AlFeW (No. 107)
functional: r²SCAN + spin-orbit coupling
orbital moment μL of W with magnetisation parallel to [1 −1 0]: 0.016 Bohr magnetons

AuBiBaTe3 (No. 11), 197Au Mössbauer spectroscopy
functional: r²SCAN+rVV10
quadrupolar splitting for Au: 0.77 mm/s
main component Vzz of the EFG tensor at Au: 6.62 ×10²¹ V/m²
(Vxx − Vyy)/Vzz at the Au site: 0.79

Zn2GeSiAs4 (No. 82)
functional: r2SCAN
h⁺ polaron eff. mass: 0.32 m₀

ZnAu2La2 (No. 127), 197Au Mössbauer spectroscopy
functional: r2SCAN
quadrupolar splitting for Au: 2.36 mm/s
main component Vzz of the EFG tensor at Au: 22.2 ×10²¹ V/m²
(Vxx − Vyy)/Vzz at the Au site: 0.17

ScYRb2Te4 (No. 10), Mn-for-Sc substitution
functional: r²SCAN+rVV10 with HSE06 band edges
trap level Et − Ev (1+/0): 0.06 eV
donor ionization energy (1+/0): 1.70 eV

VCuKCl5 (No. 15)
functional: r²SCAN+U shifted to the HSE06 gap
refractive index n along [010] at λ = 589 nm: 2.00
index of refraction at 589 nm along a principal axis tilted 21° from a: 2.02
refractive index (589 nm, 42° from c): 2.73

Ir2Y2La3 (No. 12)
functional: r2SCAN
main component Vzz of the EFG tensor at Ir: 14.4 ×10²¹ V/m²
(Vxx − Vyy)/Vzz at the Ir site: 0.48
absolute value of eQV_zz/h at the iridium nucleus: 285 MHz
highest ν_NQR(Ir): 148 MHz

HgCoSe4C4N4 (No. 82)
functional: r2SCAN
main component Vzz of the EFG tensor at C: -3.65 ×10²¹ V/m²

SrTiO3 (Imma), Cl on O's site, site 8g at 0.25 0.51 0.25, in the growth that favours it most
functional: r²SCAN with HSE06 band edges
remark: further charges may be stable; By its imaginary polar vibration the perfect crystal would distort at 0 K, and these numbers are for the undistorted form
formation energy (charge +1, Fermi level at VBM): -0.88 eV

Au3Pt2Mg4 (No. 12)
functional: r2SCAN
main component Vzz of the EFG tensor at Pt: 13.7 ×10²¹ V/m²
(Vxx − Vyy)/Vzz at the Pt site: 0.47

V2Se9 (No. 15)
functional: r2SCAN
Neel temperature: 33 K
total magnon bandwidth W_mag: 113 meV
smallest spin wave velocity: 14 km s⁻¹

cubic ThN(100)/cubic MgAl2O4(100) interface
functional: r²SCAN+rVV10
interface dipole potential step ΔV: -0.58 eV